We ran r2SCAN+rVV10 on rescaled rev-vdW-DF2 geometries on H_ad on the (111) face of Pd (most favorable site, 1.7 H atoms nm⁻²) (remark: the same calculation in rev-vdW-DF2 missed its lab check on pure metals) and found that its E_ads(H) vs. ½ H2(g) (exothermic if < 0) is -0.69 eV. We ran RPBE//r2SCAN+rVV10 on the reaction GaCl(g) → GaCl* (adsorption of a growth species) on AlN(11-20) (clean surface) (1.07 nm² supercell) (remark: not checked against measurements) and found that its adsorption energy (negative if bound) is -1.20 eV.